Within N12, Pb$_6$SSe$_4$Te (P3m1) (-2.4% biaxial strain in the (0001) plane) is found to have an energy relative to the unstrained cell of 8.169 meV/atom and a mean in-plane stress, positive in tension of -1.796 GPa. Within rev-vdW-DF2, S$_2$Sn (P2$_1$/c) (-1% biaxial strain in the (100) plane) is found to have an energy relative to the unstrained cell of 0.853 meV/atom and a mean in-plane stress, positive in tension of -0.407 GPa. Within EAM (force field), Al$_8$Au (I4/mmm) (+1.5% biaxial strain in the (100) plane) is found to have an energy relative to the unstrained cell of 2.236 meV/atom and a mean in-plane stress, positive in tension of 1.324 GPa. Within SevenNet-l3i5 (machine-learned potential), CCrNNb (P4/mmm) (+2.4% biaxial strain in the (001) plane, other dimensions held) is found to have an energy relative to the unstrained cell of 24.55 meV/atom and a mean in-plane stress, positive in tension of 15.10 GPa. Within MACE-MPA-0 (machine-learned potential), ordered Zr$_{0.5}$Ti$_{2.5}$S$_4$ (Cmmm) (+3% uniaxial strain along [001]) is found to have an energy relative to the unstrained cell of 4.269 meV/atom and a uniaxial stress, positive in tension of 2.690 GPa. cinnabar (HgS) (P3$_2$21) (-0.75% biaxial strain in the (11-20) plane) was studied in LDA, where its energy relative to the unstrained cell equals 0.766 meV/atom and its mean in-plane stress, positive in tension equals -0.776 GPa. Cu$_4$Ti$_3$ (I4/mmm) (-2.4% uniaxial strain along [001], other dimensions held) was studied in SevenNet-l3i5 (machine-learned potential), where its energy relative to the unstrained cell equals 6.305 meV/atom and its uniaxial stress, positive in tension equals -6.249 GPa. Within Stillinger-Weber (force field), cinnabar CdTe (P3121) (+1.5% shear strain between [11-20] and [1-100]) is found to have an energy relative to the unstrained cell of 0.184 meV/atom and a shear stress of 0.120 GPa. Within CHGNet 0.3.0+D3(BJ) (machine-learned potential), Xe (Im-3m) (+2.4% shear strain between [001] and [110]) is found to have an energy relative to the unstrained cell of 0.153 meV/atom and a shear stress of 0.024 GPa. Within MACE-MPA-0 (machine-learned potential), B$_2$Ir$_3$ (Imma) (-1.5% uniaxial strain along [001]) is found to have an energy relative to the unstrained cell of 2.816 meV/atom and a uniaxial stress, positive in tension of -5.009 GPa. rhombohedral GeTe (+1.5% shear strain between [1-100] and [11-20]) was studied in PBEsol, where its energy relative to the unstrained cell equals 0.800 meV/atom and its shear stress equals 0.651 GPa. Within modified Tersoff (force field), open-framework Si (Si24) (Cmcm) (+0.8% uniaxial strain along [001]) is found to have an energy relative to the unstrained cell of 0.518 meV/atom and a uniaxial stress, positive in tension of 0.967 GPa. Within PBEsol, AsBiK$_6$ (P$\bar{6}$m2) (+1% biaxial strain in the (10-10) plane, other dimensions held) is found to have an energy relative to the unstrained cell of 0.677 meV/atom and a mean in-plane stress, positive in tension of 0.279 GPa. Within PBEsol, Se$_3$SrZr (Pnma) (-1% uniaxial strain along [001]) is found to have an energy relative to the unstrained cell of 0.531 meV/atom and a uniaxial stress, positive in tension of -0.659 GPa. Within SOGGA, tetragonal CdCu$_2$GeSe$_4$ (-2.4% uniaxial strain along [110]) is found to have an energy relative to the unstrained cell of 2.835 meV/atom and a uniaxial stress, positive in tension of -1.651 GPa. Within PET-MAD-S 1.6 (machine-learned potential), Cu$_7$Rh (Fm$\bar{3}$m) (+2% biaxial strain in the (001) plane) is found to have an energy relative to the unstrained cell of 3.854 meV/atom and a mean in-plane stress, positive in tension of 2.432 GPa. Within r2SCAN, MgY2Ni9 (R3m) (+1.5% biaxial strain in the (10-10) plane, other dimensions held) (remark: doubtful) is found to have an energy relative to the unstrained cell of 6.118 meV/atom and a mean in-plane stress, positive in tension of 4.646 GPa. ordered In$_{0.4}$Ga$_{0.6}$N (R3m) (-0.5% uniaxial strain along [11-20]) was studied in r2SCAN, where its energy relative to the unstrained cell equals 0.194 meV/atom and its uniaxial stress, positive in tension equals -1.092 GPa. Within PBEsol, F$_7$GaRbSc (Amm2) (+2.4% uniaxial strain along [001]) is found to have an energy relative to the unstrained cell of 1.606 meV/atom and a uniaxial stress, positive in tension of 2.022 GPa. Within LDA, Ta2V3W (R-3m) (+2% biaxial strain in the (11-20) plane, other dimensions held) is found to have an energy relative to the unstrained cell of 19.20 meV/atom and a mean in-plane stress, positive in tension of 9.931 GPa. Within GFN1-xTB (tight binding), Ag$_6$Cu (C2/m) (+5.4% shear strain between [100] and [010]) is found to have an energy relative to the unstrained cell of 5.092 meV/atom and a shear stress of 1.685 GPa. Within PBEsol, GeO$_8$Pb$_3$ (P2) (-4.5% biaxial strain in the (001) plane, other dimensions held) is found to have an energy relative to the unstrained cell of 58.67 meV/atom and a mean in-plane stress, positive in tension of -17.94 GPa. Within PET-OMat-S+D3(BJ) (machine-learned potential), CHf$_2$N$_4$ (P$\bar{3}$m1) (+3% biaxial strain in the (0001) plane) is found to have an energy relative to the unstrained cell of 21.71 meV/atom and a mean in-plane stress, positive in tension of 8.935 GPa. GeRhSc (P$\bar{6}$2m) (-0.8% uniaxial strain along [11-20]) was studied in SevenNet-l3i5 (machine-learned potential), where its energy relative to the unstrained cell equals 0.384 meV/atom and its uniaxial stress, positive in tension equals -0.921 GPa.